compound & space group & system & method & remark & result \\
\hline
hexagonal CaSmGa & No. 194 & - & DFT-r2SCAN & - & density 5.39 g/cm³; energy above competing phases -23 meV/atom; states at Fermi level 0.14 per eV per atom \\
orthorhombic InSb3S6 & No. 36 & non-spin-polarized & HSE06+D3 & - & volume 24.4 Å³/atom \\
orthorhombic Ta4InC2 & No. 63 & - & DFT-r2SCAN & - & shear modulus 87 GPa; Young's modulus 230 GPa \\
rhombohedral Tm2N & No. 166 & - & DFT-r2SCAN & 4f moments left out; the magnetic order is undecided & magnetic moment 0.00 μB/atom \\
tetragonal MgHg2CdTe4 & No. 121 & - & r2SCAN+rVV10 & - & volume 34.3 Å³/atom \\
CdAlSbTe & R3m & - & DFT-r2SCAN & - & magnetic moment 0.00 μB/atom \\
triclinic Mg7GaV8O16 & No. 2 & - & r2SCANh & - & density 4.83 g/cm³; energy above competing phases 105 meV/atom \\
rhombohedral MgGe(BO3)2 & No. 148 & neutral vacant O site & r2SCAN with the RPA's correction & - & energy of a vacancy of O with the RPA's correction 6.12 eV \\